- (010) AgCdInS3 surface (Cm, monoclinic): r2SCAN+rVV10 specific surface energy 0.5 J/m²
- Bi6FeNb3O18 (P1, triclinic): DFT-r2SCAN calculated electronic band gap 2.1 eV
- BeCu2GeS4 (I-42m, tetragonal): r2SCAN's bands fitted to HSE06's (with spin-orbit coupling) Eg of the adopted band structure in HSE06 with spin-orbit interaction 1.53 eV
- Ba2Rh2Sn (C2/c, monoclinic): r2SCAN+rVV10 bulk modulus B0 61 GPa
- SrTiO3 (strontium titanate) (Amm2, orthorhombic): DD-r2SCANH with spin-orbit coupling calculated electronic band gap 3.9 eV; vs expt.: SrTiO3 (Pm-3m): band gap = 3.2 eV (bulk)
- (10-14) As3NaZn4 surface (R-3m, rhombohedral): r2SCAN+rVV10 specific surface energy 0.5 J/m²
- SrIn2Se4 (Fddd): DFT-HSE06 calculated minimum direct energy gap 2.55 eV
- CaY2O2 (I4/mmm): r2SCAN+rVV10 mass per unit volume 3.19 g cm⁻³, formation energy ΔEcp relative to the most competing phases 85 meV per atom, E_coh 5.85 eV/atom, density of states at the Fermi level 0.57 per eV per atom
- BaF6Ni2 (P-31m, trigonal), temperature: 300, grain: 50: Boltzmann equation in PET-OMat, on a structure that the potential relaxed and DFT didn't (remark: without scattering by spins) direction-averaged lattice thermal conductivity at 300 K from the phonon BTE with a machine-learning interatomic potential 2.74 W m-1 K-1, largest principal value of the lattice thermal conductivity tensor at 300 K (machine learning interatomic potential, phonon BTE) 2.90 W m-1 K-1, lattice thermal conductivity along the least conductive direction at 300 K (BTE, machine-learned potential) 2.43 W m-1 K-1, ratio of maximum to minimum directional lattice thermal conductivity at 300 K from the Boltzmann transport equation with a machine learning interatomic potential 1.19, isotopically pure mean κL at 300 K (MLIP, BTE) 2.75 W m-1 K-1, MLIP lattice thermal conductivity in the a direction at 300 K from the phonon BTE 2.90 W m-1 K-1
- CrNaO6Si2 (C2/c, monoclinic): r2SCAN+U (remark: without scattering by spins) BTE-calculated LTC along the a axis at 300 K using r2SCAN+U 7.76 W m-1 K-1, κ_lat,b (300 K, BTE, r²SCAN+U) 8.29 W m-1 K-1, c-axis lattice thermal conductivity at 300 K from the Boltzmann transport equation with r2SCAN+U 12.15 W m-1 K-1, r2SCAN+U Boltzmann-transport lattice thermal conductivity κl along the highest-κ direction at 300 K 12.23 W m-1 K-1, average lattice thermal conductivity of the isotopically pure crystal at 300 K (BTE, r2SCAN+U) 9.40 W m-1 K-1
- (111) AuGd surface (Pm-3m, cubic): DFT-r2SCAN WF 3.0 eV
- Aurivillius-phase Bi2O9W2 (Pbcn, orthorhombic): PBEsol, on the structure from r2SCANh, of the electrons alone, at long wavelengths PBEsol refractive index 2.456, birefringence at the GGA-PBEsol level 0.128
- B2CrW (Amm2, orthorhombic): DFT-r2SCAN magnetic moment per atom 0.0 μ_B/atom
- AuRhSn2 (P-3m1, trigonal): G0W0@r2SCAN G0W0 quasiparticle lifetime of electrons 2 eV above the Fermi level 9.1 fs, inelastic mean free path (IMFP) of 2 eV electrons from G₀W₀ 8.4 nm, inelastic mean free path (IMFP) of 5 eV electrons from G₀W₀ 2.6 nm, G0W0 hole lifetime at 2 eV 7.7 fs, hole λ_inel (2 eV, G₀W₀) 1.9 nm
- O3TlU (Pm-3m, cubic): DFT-r2SCAN enthalpy of formation -2.8 eV/atom
- ErCoAl3 (Pnma): DFT-r2SCAN mass per unit volume 6.00 g cm⁻³, formation energy ΔEcp relative to the most competing phases 47 meV per atom, density of states at the Fermi level 0.43 per eV per atom
- (11-20) ordered CaSe0.75S0.25 surface (R3m, rhombohedral): r2SCAN+rVV10 specific surface energy 0.6 J/m²
- GaPr3Se2 (C2/m, monoclinic), temperature: 300: Boltzmann equation in r2SCAN (remark: without scattering by electrons; metallic, and in good metals electrons carry most of the heat; the lattice part leaves out scattering by electrons, so may be too high) BTE-calculated mean phonon thermal conductivity κph at 300 K using the r²SCAN functional 9.98 W m-1 K-1, lattice thermal conductivity along the least conductive direction at 300 K (r2SCAN) 9.05 W m-1 K-1, lattice thermal conductivity anisotropy ratio κ_max/κ_min at 300 K (BTE, r2SCAN) 1.21
- Ca4GdSe5 (I4/m, tetragonal), temperature: 300: DFT-r2SCAN (remark: without scattering by electrons or spins; metallic, and in good metals electrons carry most of the heat; the lattice part leaves out scattering by electrons, so may be too high) largest principal value of the r2SCAN BTE lattice thermal conductivity tensor at 300 K 11.99 W m-1 K-1, isotope-pure κph at T = 300 K, averaged over directions (BTE, r2SCAN) 10.42 W m-1 K-1, r2SCAN phonon thermal conductivity in the a direction at 300 K from Boltzmann transport theory 8.69 W m-1 K-1, κph(300 K) parallel to b from the Peierls–Boltzmann equation at the r²SCAN level 8.69 W m-1 K-1, r2SCAN BTE lattice thermal conductivity along c at 300 K 11.99 W m-1 K-1
- ScFe2 (Fd-3m): DFT-r2SCAN mass per unit volume 5.98 g cm⁻³, formation energy ΔEcp relative to the most competing phases -75 meV per atom, E_coh 4.61 eV/atom, density of states at the Fermi level 0.64 per eV per atom
- Sc7Cl12 (R-3): Meep, on r2SCAN with the gap of HSE06 wire-grid polarizer extinction ratio at 248 nm 3.8 dB, wire-grid polarizer transmittance at 248 nm 75 %
- RbHg3Br7 (C2/m): DFT-HSE06 calculated electronic band gap 2.7 eV
- GaCrO3 (R-3): r2SCAN+U calculated electronic band gap 3.6 eV
- FeO24P6Sb3 (R3, rhombohedral): r2SCAN+U (remark: without LO-TO splitting) highest-frequency Γ mode without LO–TO splitting 1281 cm^-1